Computed values

Compound, Case, Theory, Remark, ΔBE(Zr 3d5/2) vs. the substrate peak [eV], "Zr 3d5/2 XPS shift due to initial-state effects, measured from the substrate's own peak [eV]", Core-hole screening contribution to the Zr 3d5/2 BE shift relative to the substrate signal [eV]
"hydroxylated monoclinic ZrO2(-111), with 4.5 bridging OH per nm²", "Zr atom (in C2H7NOZr; bonded to O and N, and to 3 O of the surface) of the adsorbed product of the step (O)2Zr(NMe2)2* + H2O → (O)2Zr(NMe2)(OH)* + HNMe2 (earlier: Zr(NMe2)4 binds at O-H and loses NMe2 as HNMe2, then the grafted group loses NMe2 as HNMe2 to another O-H), coverage 0.75 per nm²", r2SCAN ΔSCF on r2SCAN+rVV10 geometries, "its lab check passed, but had no case like this; the product may have lower forms; less sure for a transition metal in a compound", -0.35, -0.73, 0.38